Computed values

| compound | space group | system | method | remark | result |
|---|---|---|---|---|---|
| LaO2 | C2/m | - | HSE06 | - | lattice constant a 6.800 Å; lattice constant b 4.102 Å; lattice constant c 6.690 Å; density 6.144 g/cm³; mean distance to the nearest neighbour 2.085 Å; β of the conventional cell 98.04 ° |
| Nb4W3 | Fmmm | - | r²SCAN | - | volume 17.0 Å³/atom |
| LaCuO3 | R-3c | substitutional vanadium impurity at the La site, 1/8 substitution | PBEsol | - | change in volume per atom 0.343 % |
| Cd3Hg3S5Se | P1 | substitutional Al impurity at the Hg site (site 1 of 3), 1/9 substitution | HSE06 | - | computed widest gap near the Fermi level 1.086 eV; computed gap between filled and empty levels 0.000 eV |
| MgGa2Se2Te2 | C2 | substitutional In impurity at the Mg site, 1/5 substitution | HSE06 | - | computed widest gap near the Fermi level 1.645 eV; computed gap between filled and empty levels 0.000 eV |
| YPd3Au4 | I4/mmm | - | HSE06 | doubtful: it includes the strain energy of another functional's geometry | formation energy -0.50 eV/atom |
| Sc8Sn3GeN2 | Amm2 | - | r²SCAN | - | density 4.865 g/cm³; mean distance to the nearest neighbour 2.434 Å; lattice constant a 6.141 Å; lattice constant b 6.140 Å; lattice constant c 14.78 Å; mean distance from Sn to its 9 nearest neighbours 3.058 Å |
| Hf5Te8 | C2/m | - | r2SCAN-L | - | density of states within about 0.4 eV of the Fermi level 0.487 states/eV per atom |
| Mg2Co3CuO6 | Pm | - | PBEsol | not the ground state; doubtful: the cell and its end members may not have kept one structure | energy of mixing from MgCu2O3 and MgCo2O3 in the Pmmn structure 7.172 meV/atom |
| α-Sn | Fd-3m | substitutional Ca atom, 1/32 substitution | HSE06 | - | density of states within about 0.4 eV of the Fermi level 0.220 states/eV per atom |
| Rh3CuGa4 | C2/m | substitutional Ir impurity at the Rh site (12-fold site), 1/12 substitution | r2SCAN+rVV10 | doubtful: it includes the strain energy of another functional's geometry | substitution energy 0.49 eV |
| Pt2PdNi4 | R3m | (11-20) face, 5.3 Å thick layer | r²SCAN | - | density of states within about 0.2 eV of the Fermi level 0.677 states/eV per atom; spin polarisation near the Fermi level -42.91 %; largest spin moment on one atom 1.272 μB |
| Mg3RhPd2Ga3 | P-62m | Ca substituting for Mg, 1 in 9 | HSE06 | - | density of states within about 0.4 eV of the Fermi level 0.288 states/eV per atom |
| MoCo2Ni | Fmmm | - | SevenNet-0 (machine-learned potential) | - | elastic constant C44 109.5 GPa; Poisson's ratio (Hill average) 0.373; longitudinal speed of sound in a polycrystal 5.821 km/s; transverse speed of sound in a polycrystal 2.618 km/s; elastic Debye temperature 385.9 K |
| SrO3 | Aea2 | (100) face, 11.7 Å thick layer | optB88-vdW | doubtful: it includes the strain energy of another functional's geometry | surface energy 0.69 J/m2 |
| Ti6Bi2As | P31m | neutral Bi vacancy, pure-element reservoirs, 27-atom supercell | PET-OMat-S (machine-learned potential) | - | formation energy 2.64 eV |
| Ba2Au2Sn | Immm | (010) face, 12.8 Å thick layer | BEEF-vdW | - | computed band gap 0.00 eV |
| ordered HgS0.1Se0.1Te0.8 | P1 | substitutional Sb impurity at the Te site (site 7 of 8), 1/16 substitution | r²SCAN | - | lattice constant a 4.562 Å; lattice constant b 7.909 Å; lattice constant c 18.92 Å; mean distance from the doped site to its 4 nearest neighbours 2.731 Å; change in volume per atom -0.327 % |
| ScInO | R-3m | (10-11) face, 5.9 Å thick layer | HSE06 | - | density of states within about 0.2 eV of the Fermi level 0.173 states/eV per atom |
| MoPt5Cu4 | P4/mmm | substitutional Pd impurity at the Pt site (site 2 of 3), 20% Pd doping | HSE06 | - | density of states within about 0.4 eV of the Fermi level 0.487 states/eV per atom |
| D03 Cu3Al | - | substitutional Cd impurity at the Al site, 12.5% Cd doping | r²SCAN | - | lattice constant a 5.812 Å; mean distance from the doped site to its 8 nearest neighbours 2.595 Å; change in volume per atom 1.580 % |
| MgIn2As2 | P63/mmc | (11-20) surface, 8.1 Å film | PBEsol | - | work function 4.24 eV |
| LuCuSi | P6_3/mmc | - | PBEsol | - | formation energy -0.68 eV/atom |
| Sc2ZrAl5 | I4/mmm | (100) surface, 8.2 Å film | r2SCAN+D3(BJ)-ATM+SOC | doubtful: it includes the strain energy of another functional's geometry | surface energy 1.59 J/m2 |
| At | Cmce | two-dimensional crystal, N = 2 layers | HSE06+D3 | - | cleavage energy 0.16 J/m2 |
| La2Ir2Pt2P3 | I-4m2 | (100) face, 8.2 Å thick layer | optB88-vdW | - | work function 4.25 eV |
| ZnInSn | F-43m | (110) face, 9.3 Å thick layer | HSE06 | doubtful: it includes the strain energy of another functional's geometry | surface energy 0.47 J/m2 |
| Ba2CaTaO6 | C2/m | (010) surface, 5.9 Å film | HSE06 | doubtful: it includes the strain energy of another functional's geometry | surface energy 0.98 J/m2 |
| Ni6In2C | Fm-3m | neutral C interstitial, 36-atom cell | HSE06 | - | density of states within about 0.4 eV of the Fermi level 0.397 states/eV per atom |
| Sr2Pt3AuSi4 | P-4m2 | Hg substituting for Au, 1 in 4 | PBEsol | - | density of states within about 0.4 eV of the Fermi level 0.413 states/eV per atom |
| helvite (Be3Mn4Si3O12S) | - | - | optB88-vdW+U | not the ground state | largest spin moment on one atom 4.641 μB |
| double perovskite Ca2AlTaO6 | - | substitutional N impurity at the O site (site 1 of 3), 1/24 substitution | r²SCAN | - | net spin moment of the cell 1 μB; largest spin moment on one atom 0.633 μB |